DFT results

When the neutral point defect $\mathrm{Mo_{Co}}$ in tetragonal Mo$_6$CoPt (space group P4/mmm) (32-atom supercell) is calculated with r2SCAN meta-GGA, the avg. 1NN radial relaxation around the defect (+ outward, − inward) is 0.075 angstrom and the largest displacement of a host atom is 0.171 angstrom.
When the point defect $\mathrm{Sb_{Te}}$ in chalcopyrite CuInTe$_2$ (1 in every 16 substituted) is calculated with r2SCAN meta-GGA (remark: doubtful: the k-mesh, or the interpolation on it, may be too coarse), the lattice parameter a is 6.253 angstrom and the c lattice constant is 12.40 angstrom.
When the (110) surface of SrMg2Y (space group P4/mmm) (13.9 Å film) is calculated with DFT-LDA (remark: doubtful: it includes the strain energy of another functional's geometry), the E$_{surf}$ is 0.78 J m-2.
When vanadium at the Cr position in tetragonal CrRhNi$_2$ (space group P4/mmm) (1 in every 8 substituted) is calculated with DFT (PBEsol), the lattice parameter a is 3.565 angstrom, the c lattice constant is 3.630 angstrom, the ⟨d$_{NN}$⟩ (dopant site, 12-fold coordination) is 2.535 angstrom and the ΔV$_{atom}$/V$_{atom}$ is 0.201 %.
We ran HSE06 hybrid DFT on monoclinic ZnIn$_2$Se$_3$S (space group Cm) and found that its volume per atom is 26.8 Å3/atom.
When the neutral point defect $\mathrm{Pd_{Ti}}$ in orthorhombic TiRhPdCu (space group Pmmm) (32-atom supercell) is calculated with r2SCAN meta-GGA, the density of states within about 0.4 eV of the Fermi energy is 0.371 states/eV per atom.
When the (10-10) surface of Na2ThF6 (space group P321) (20.7 Å film) is calculated with r2SCAN meta-GGA, the ionization potential (IP) is 8.30 eV.
We ran PBEsol+SOC on the cubic TiVRuSn (110) surface (space group F$\bar{4}$3m) (4.4 Å slab) and found that its density of states within about 0.2 eV of the Fermi energy is 0.890 states/eV per atom, its maximum local spin moment is 2.117 Bohr magnetons and its largest single-atom μ$_{orb}$ (magnitude) is 0.023 Bohr magnetons.